{"formula": "Ag1 Au2 Y1", "sg": "P4/mmm, #123", "xc": "HSE06", "calculated band gap [eV]": 0.00}
{"formula": "PbMg2S2Se", "sg": "Cmc21", "xc": "HSE06", "volume per atom [Å³ per atom]": 27.0}
{"formula": "Al1 Co1 Nb1 Ni1", "sg": "F-43m, #216", "case": "[111] axis strained by +2%, remaining dimensions unchanged", "xc": "r²SCAN", "magnetization M [μB per atom]": 0.42}
{"formula": "Hf1 Mo2 Nb1", "sg": "P4/mmm, #123", "xc": "r²SCAN", "N(E) within ~0.2 eV of EF [states/eV per atom]": 1.114, "mean Fermi speed [10⁵ m/s]": 4.711, "directionally averaged bare plasma frequency [eV]": 7.202, "intraband plasma energy for polarisation parallel to the basal plane [eV]": 7.252, "bare c-axis plasma frequency ωp,c [eV]": 7.101, "direction-averaged ρλ [10⁻¹⁶ Ω m²]": 5.874}
{"formula": "ScTiAu4Al2", "sg": "P4/mmm", "xc": "MACE-MPA-0 (machine-learned potential)", "heat of formation [eV/atom]": -0.57}
{"formula": "La4SnSe3", "sg": "I4/mmm", "case": "+0.8% uniaxial strain along [100]", "xc": "MACE-MPA-0 (machine-learned potential)", "E(ε) − E(0) [meV per atom]": 0.805, "axial stress under uniaxial loading (tensile positive) [GPa]": 1.054}
{"formula": "Sc2 Te4 Ti1", "sg": "Cmmm, #65", "case": "lattice fixed to that of Sc2HfTe4", "xc": "HSE12", "magnetization M [μB per atom]": 0.26}
{"formula": "MgZn4SSe4", "sg": "I-4m2", "case": "-1% uniaxial strain along [001]", "xc": "HSE06", "remark": "without LO-TO splitting", "highest optical phonon frequency at Γ [cm-1]": 344}
{"formula": "Bi1 Br1 Sr4 Te2", "sg": "I4/mmm, #139", "xc": "HSE06", "remark": "without LO-TO splitting", "highest optical phonon frequency at Γ [cm-1]": 125}
{"formula": "Zn3CdSSe2Te", "sg": "Pm", "xc": "LC-ωPBE", "calculated band gap [eV]": 6.21}
{"formula": "RbSiH2", "sg": "C2", "case": "+1% biaxial strain in the (100) plane", "xc": "GGA-PBEsol", "remark": "without LO-TO splitting", "highest optical phonon frequency at Γ [cm-1]": 1875}
{"formula": "Cr1 Mo4", "sg": "R-3m, #166", "xc": "GGA-PBEsol", "volume per atom [Å³ per atom]": 14.6}
{"formula": "Nb5 W1", "sg": "C2/m, #12", "case": "lattice fixed to that of WMo5", "xc": "HSE12s", "calculated band gap [eV]": 0.00}
{"formula": "Al4 Ba1 Zn3", "sg": "P4/mmm, #123", "case": "lattice fixed to that of CaZn3Al4", "xc": "r²SCAN", "mean nearest-neighbour distance [Å]": 2.628, "average nearest-neighbor distance at the 16-coordinate Ba site [Å]": 3.345}
{"formula": "S4 Se6 Sn4 Ti1", "sg": "P3m1, #156", "case": "(0001)-plane biaxial strain: +0.75%", "xc": "r2SCAN+D3(BJ)", "E(ε) − E(0) [meV per atom]": 1.242, "mean in-plane stress (negative in compression) [GPa]": 1.076}
{"formula": "Bi3 I1 O4", "sg": "P4/mmm, #123", "xc": "GGA-PBEsol", "static k value": 35.5}